Calculated properties

Al4 Ge1 O8 (space group C2/m) was studied in MACE-MPA-0+D3(BJ) (machine-learned potential), where its G<sub>VRH</sub> equals 96.80 GPa, its polycrystalline Young's modulus (Hill) equals 244.5 GPa, its Poisson's ratio ν<sub>H</sub> in the Hill approximation equals 0.263, its longitudinal wave speed c<sub>L</sub> in a polycrystal equals 8.746 km s⁻¹, its polycrystalline shear wave velocity equals 4.960 km s⁻¹ and its elastic-constant Debye temperature T<sub>D</sub> equals 761.7 K. Within MACE-MPA-0 (machine-learned potential), Ga1 Lu1 O3 (space group R3c) is found to have a G<sub>VRH</sub> of 66.76 GPa, a polycrystalline Young's modulus (Hill) of 174.6 GPa, an elastic stiffness coefficient c<sub>11</sub> of 285.3 GPa, an elastic stiffness coefficient c<sub>12</sub> of 149.4 GPa, an elastic stiffness coefficient c<sub>13</sub> of 89.07 GPa and an elastic stiffness coefficient c<sub>33</sub> of 189.3 GPa. Cd2ZrTiO6 (space group R3) was studied in MACE-MPA-0 (machine-learned potential), where its G<sub>VRH</sub> equals 36.97 GPa, its polycrystalline Young's modulus (Hill) equals 98.93 GPa, its maximum zone-centre vibrational frequency of the computational cell equals 673.3 cm⁻¹, its mixing enthalpy with respect to R32 CdZrO<sub>3</sub> and R32 CdTiO<sub>3</sub> equals -2.961 meV/atom, its Poisson's ratio ν<sub>H</sub> in the Hill approximation equals 0.338 and its longitudinal wave speed c<sub>L</sub> in a polycrystal equals 5.138 km s⁻¹. Within PET-OMat-S (machine-learned potential), Ge2 Pd3 Pt3 Si1 (space group P-6) is found to have a G<sub>VRH</sub> of 45.46 GPa, a polycrystalline Young's modulus (Hill) of 125.4 GPa, a maximum zone-centre vibrational frequency of the computational cell of 351.4 cm⁻¹ and a mixing enthalpy with respect to P-62m PtPdSi and P-62m PtPdGe of 6.922 meV/atom. Within PET-OMat-S (machine-learned potential), ThFeB4 (space group Cmmm) is found to have a G<sub>VRH</sub> of 163.9 GPa, a polycrystalline Young's modulus (Hill) of 393.2 GPa, a maximum zone-centre vibrational frequency of the computational cell of 953.4 cm⁻¹, a Poisson's ratio ν<sub>H</sub> in the Hill approximation of 0.200, a longitudinal wave speed c<sub>L</sub> in a polycrystal of 7.040 km s⁻¹ and a polycrystalline shear wave velocity of 4.312 km s⁻¹. Within PBE, WSBr (space group F-43m) is found to have a G<sub>VRH</sub> of 35.47 GPa, a polycrystalline Young's modulus (Hill) of 88.37 GPa, an elastic stiffness coefficient c<sub>11</sub> of 94.05 GPa, an elastic stiffness coefficient c<sub>12</sub> of 39.81 GPa and an elastic stiffness coefficient c<sub>44</sub> of 42.45 GPa. Ir1 Ni5 Pd2 Si8 (space group Pm) was studied in MACE-MPA-0 (machine-learned potential), where its G<sub>VRH</sub> equals 68.67 GPa and its polycrystalline Young's modulus (Hill) equals 180.3 GPa. HfZrS4 (space group P-1) was studied in PET-OMat-S+D3(BJ) (machine-learned potential), where its G<sub>VRH</sub> equals 28.22 GPa, its polycrystalline Young's modulus (Hill) equals 69.13 GPa and its Poisson's ratio ν<sub>H</sub> in the Hill approximation equals 0.225. Hf1 S1 Se5 Sn2 (space group Cm) was studied in SevenNet-l3i5+D3(BJ) (machine-learned potential), where its G<sub>VRH</sub> equals 17.13 GPa and its polycrystalline Young's modulus (Hill) equals 43.52 GPa. Within PET-MAD-S 1.6 (machine-learned potential), Ca3LaSn2 (space group P-3m1) is found to have a G<sub>VRH</sub> of 25.89 GPa, a polycrystalline Young's modulus (Hill) of 64.53 GPa, a maximum zone-centre vibrational frequency of the computational cell of 208.6 cm⁻¹, a Poisson's ratio ν<sub>H</sub> in the Hill approximation of 0.246, a longitudinal wave speed c<sub>L</sub> in a polycrystal of 4.135 km s⁻¹ and a polycrystalline shear wave velocity of 2.400 km s⁻¹. ordered SnPbSe<sub>0.5</sub>S<sub>1.5</sub> (space group P4/mmm) was studied in LDA (remark: doubtful), where its G<sub>VRH</sub> equals 35.51 GPa, its polycrystalline Young's modulus (Hill) equals 90.04 GPa, its Poisson's ratio ν<sub>H</sub> in the Hill approximation equals 0.268, its longitudinal wave speed c<sub>L</sub> in a polycrystal equals 3.994 km s⁻¹, its polycrystalline shear wave velocity equals 2.249 km s⁻¹ and its elastic-constant Debye temperature T<sub>D</sub> equals 256.7 K. Within PBEsol, Ag1 S3 Ta1 (space group Pnma) is found to have a G<sub>VRH</sub> of 16.34 GPa, a polycrystalline Young's modulus (Hill) of 42.80 GPa and a Poisson's ratio ν<sub>H</sub> in the Hill approximation of 0.310. Within PBE, ordered In<sub>0.8</sub>Ga<sub>0.2</sub>Sb (space group Cm) (remark: doubtful) is found to have a G<sub>VRH</sub> of 18.51 GPa, a polycrystalline Young's modulus (Hill) of 47.76 GPa, a Poisson's ratio ν<sub>H</sub> in the Hill approximation of 0.290, an empirically predicted hardness H<sub>V</sub> of 2.795 GPa, a longitudinal wave speed c<sub>L</sub> in a polycrystal of 3.413 km s⁻¹ and a polycrystalline shear wave velocity of 1.856 km s⁻¹. Within PBEsol, CsRbSnF6 (space group P3m1) is found to have a G<sub>VRH</sub> of 10.68 GPa, a polycrystalline Young's modulus (Hill) of 27.78 GPa, an elastic stiffness coefficient c<sub>11</sub> of 42.79 GPa, an elastic stiffness coefficient c<sub>12</sub> of 18.37 GPa and an elastic stiffness coefficient c<sub>13</sub> of 14.74 GPa. Ge1 In2 O7 Si1 (space group Cm) was studied in PBEsol, where its G<sub>VRH</sub> equals 51.94 GPa, its polycrystalline Young's modulus (Hill) equals 137.8 GPa, its Poisson's ratio ν<sub>H</sub> in the Hill approximation equals 0.327, its longitudinal wave speed c<sub>L</sub> in a polycrystal equals 6.140 km s⁻¹, its polycrystalline shear wave velocity equals 3.115 km s⁻¹ and its elastic-constant Debye temperature T<sub>D</sub> equals 448.2 K. Within PBE, L10 PdPt (space group P4/mmm) is found to have a G<sub>VRH</sub> of 58.03 GPa, a polycrystalline Young's modulus (Hill) of 159.4 GPa, a Poisson's ratio ν<sub>H</sub> in the Hill approximation of 0.374, a longitudinal wave speed c<sub>L</sub> in a polycrystal of 4.206 km s⁻¹, a polycrystalline shear wave velocity of 1.889 km s⁻¹ and an elastic-constant Debye temperature T<sub>D</sub> of 255.0 K. Al2 Cu1 Ir1 (space group P4/mmm) was studied in PET-MAD-S 1.6 (machine-learned potential), where its G<sub>VRH</sub> equals 83.38 GPa, its polycrystalline Young's modulus (Hill) equals 212.0 GPa, its elastic stiffness coefficient c<sub>11</sub> equals 258.9 GPa, its elastic stiffness coefficient c<sub>12</sub> equals 105.5 GPa, its elastic stiffness coefficient c<sub>13</sub> equals 125.3 GPa and its elastic stiffness coefficient c<sub>33</sub> equals 177.5 GPa. Within r²SCAN, ZnCd3O4 (space group P-43m) is found to have a G<sub>VRH</sub> of 20.24 GPa, a polycrystalline Young's modulus (Hill) of 57.43 GPa, a mixing enthalpy with respect to F-43m ZnO and F-43m CdO of 12.76 meV/atom, a Poisson's ratio ν<sub>H</sub> in the Hill approximation of 0.418, a longitudinal wave speed c<sub>L</sub> in a polycrystal of 4.731 km s⁻¹ and a polycrystalline shear wave velocity of 1.772 km s⁻¹. ordered Cd<sub>0.25</sub>Mg<sub>0.25</sub>Zn<sub>0.5</sub>Te (space group Pm) was studied in PET-OMAD-S (machine-learned potential), where its G<sub>VRH</sub> equals 16.33 GPa, its polycrystalline Young's modulus (Hill) equals 43.32 GPa, its maximum zone-centre vibrational frequency of the computational cell equals 260.9 cm⁻¹, its mixing enthalpy with respect to Pm CdZn<sub>3</sub>Te<sub>4</sub> and Pm CdMg<sub>3</sub>Te<sub>4</sub> equals 13.06 meV/atom, its Poisson's ratio ν<sub>H</sub> in the Hill approximation equals 0.327 and its longitudinal wave speed c<sub>L</sub> in a polycrystal equals 3.478 km s⁻¹. Within SevenNet-0 (machine-learned potential), WMoN2 (space group P3m1) is found to have a G<sub>VRH</sub> of 32.01 GPa, a polycrystalline Young's modulus (Hill) of 92.54 GPa, an elastic stiffness coefficient c<sub>11</sub> of 333.6 GPa, an elastic stiffness coefficient c<sub>12</sub> of 222.7 GPa, an elastic stiffness coefficient c<sub>13</sub> of 225.6 GPa and an elastic stiffness coefficient c<sub>33</sub> of 624.9 GPa. Within PET-OMat-S (machine-learned potential), C1 Cr1 Hf2 N2 (space group P3m1) is found to have a G<sub>VRH</sub> of 139.3 GPa, a polycrystalline Young's modulus (Hill) of 346.5 GPa, an elastic stiffness coefficient c<sub>11</sub> of 462.2 GPa, an elastic stiffness coefficient c<sub>12</sub> of 154.6 GPa, an elastic stiffness coefficient c<sub>13</sub> of 131.5 GPa and an elastic stiffness coefficient c<sub>33</sub> of 308.5 GPa. Within PBE, ordered In<sub>0.5</sub>Ga<sub>0.5</sub>Sb (space group P3m1) (remark: doubtful) is found to have a G<sub>VRH</sub> of 22.42 GPa, a polycrystalline Young's modulus (Hill) of 56.57 GPa, an elastic stiffness coefficient c<sub>11</sub> of 71.34 GPa, an elastic stiffness coefficient c<sub>12</sub> of 26.06 GPa, an elastic stiffness coefficient c<sub>13</sub> of 18.55 GPa and an elastic stiffness coefficient c<sub>33</sub> of 87.02 GPa. ordered In<sub>0.6</sub>Ga<sub>0.4</sub>As<sub>0.6</sub>Sb<sub>0.4</sub> (space group R3m) was studied in PBEsol, where its G<sub>VRH</sub> equals 25.64 GPa, its polycrystalline Young's modulus (Hill) equals 66.18 GPa, its elastic stiffness coefficient c<sub>11</sub> equals 89.81 GPa, its elastic stiffness coefficient c<sub>12</sub> equals 36.32 GPa, its elastic stiffness coefficient c<sub>13</sub> equals 29.85 GPa and its elastic stiffness coefficient c<sub>33</sub> equals 102.5 GPa. FeCoNi (space group I4mm) was studied in SevenNet-0 (machine-learned potential) (remark: doubtful: it relaxed to a cell whose proportions differ from the given one's by over 8%), where its G<sub>VRH</sub> equals 43.00 GPa, its polycrystalline Young's modulus (Hill) equals 103.2 GPa, its elastic stiffness coefficient c<sub>11</sub> equals 116.9 GPa, its elastic stiffness coefficient c<sub>12</sub> equals -4.09 GPa, its elastic stiffness coefficient c<sub>13</sub> equals 51.52 GPa and its elastic stiffness coefficient c<sub>33</sub> equals 97.76 GPa. In the lab, FeCoNi (Fm-3m) shows a shear modulus of 60 GPa (polycrystal). In the lab, FeCoNi (fcc, Fm-3m) shows a Young's modulus of 162.3 GPa (tensile test). Within MACE-MPA-0 (machine-learned potential), CaMgO4 (space group P21/c) is found to have a G<sub>VRH</sub> of 41.02 GPa, a polycrystalline Young's modulus (Hill) of 109.6 GPa, a Poisson's ratio ν<sub>H</sub> in the Hill approximation of 0.336, a longitudinal wave speed c<sub>L</sub> in a polycrystal of 7.348 km s⁻¹, a polycrystalline shear wave velocity of 3.653 km s⁻¹ and an elastic-constant Debye temperature T<sub>D</sub> of 539.8 K. ordered Sb<sub>2</sub>Se<sub>1.5</sub>Te<sub>1.5</sub> (space group C2/m) was studied in PBEsol, where its G<sub>VRH</sub> equals 21.18 GPa, its polycrystalline Young's modulus (Hill) equals 52.70 GPa, its Poisson's ratio ν<sub>H</sub> in the Hill approximation equals 0.244, its longitudinal wave speed c<sub>L</sub> in a polycrystal equals 3.160 km s⁻¹, its polycrystalline shear wave velocity equals 1.839 km s⁻¹ and its elastic-constant Debye temperature T<sub>D</sub> equals 196.9 K. AlInGa6As8 (space group Pm) was studied in MACE-MPA-0 (machine-learned potential), where its G<sub>VRH</sub> equals 29.15 GPa, its polycrystalline Young's modulus (Hill) equals 75.62 GPa, its maximum zone-centre vibrational frequency of the computational cell equals 340.0 cm⁻¹ and its mixing enthalpy with respect to R3m InGa<sub>3</sub>As<sub>4</sub> and R3m AlGa<sub>3</sub>As<sub>4</sub> equals 0.975 meV/atom. Pd1 Pt3 Sb4 Sc4 (space group P-43m) was studied in MACE-MPA-0 (machine-learned potential), where its G<sub>VRH</sub> equals 46.67 GPa, its polycrystalline Young's modulus (Hill) equals 122.5 GPa, its maximum zone-centre vibrational frequency of the computational cell equals 206.7 cm⁻¹, its mixing enthalpy with respect to F-43m ScPdSb and F-43m ScPtSb equals 2.173 meV/atom, its Poisson's ratio ν<sub>H</sub> in the Hill approximation equals 0.312 and its longitudinal wave speed c<sub>L</sub> in a polycrystal equals 4.432 km s⁻¹. Fe3 Ni4 Pt1 (space group I4/mmm) was studied in EAM (force field), where its G<sub>VRH</sub> equals 57.13 GPa, its polycrystalline Young's modulus (Hill) equals 154.4 GPa, its maximum zone-centre vibrational frequency of the computational cell equals 304.3 cm⁻¹, its mixing enthalpy with respect to P4/mmm NiFe and P4/mmm NiPt equals -47.85 meV/atom, its Poisson's ratio ν<sub>H</sub> in the Hill approximation equals 0.352 and its longitudinal wave speed c<sub>L</sub> in a polycrystal equals 4.756 km s⁻¹. Al1 Ga3 In2 N6 (space group C2/m) was studied in GFN1-xTB (tight binding) (remark: doubtful: the cell is unstable against strain in DFT), where its G<sub>VRH</sub> equals 56.20 GPa, its polycrystalline Young's modulus (Hill) equals 145.5 GPa, its Poisson's ratio ν<sub>H</sub> in the Hill approximation equals 0.294, its longitudinal wave speed c<sub>L</sub> in a polycrystal equals 5.502 km s⁻¹, its polycrystalline shear wave velocity equals 2.969 km s⁻¹ and its elastic-constant Debye temperature T<sub>D</sub> equals 431.8 K. Within PBE, ordered InSb<sub>0.75</sub>P<sub>0.25</sub> (space group P-43m) (remark: doubtful) is found to have a G<sub>VRH</sub> of 15.59 GPa, a polycrystalline Young's modulus (Hill) of 41.62 GPa, an elastic stiffness coefficient c<sub>11</sub> of 57.83 GPa, an elastic stiffness coefficient c<sub>12</sub> of 34.27 GPa, an elastic stiffness coefficient c<sub>44</sub> of 18.80 GPa and a maximum zone-centre vibrational frequency of the computational cell of 257.8 cm⁻¹. CsK3SeS5 (space group Cm) was studied in PET-OMAD-S+D3(BJ) (machine-learned potential), where its G<sub>VRH</sub> equals 12.80 GPa, its polycrystalline Young's modulus (Hill) equals 32.45 GPa, its maximum zone-centre vibrational frequency of the computational cell equals 443.5 cm⁻¹, its mixing enthalpy with respect to Cm CsK<sub>3</sub>Se<sub>6</sub> and Cm CsK<sub>3</sub>S<sub>6</sub> equals -3.819 meV/atom, its Poisson's ratio ν<sub>H</sub> in the Hill approximation equals 0.268 and its longitudinal wave speed c<sub>L</sub> in a polycrystal equals 3.592 km s⁻¹.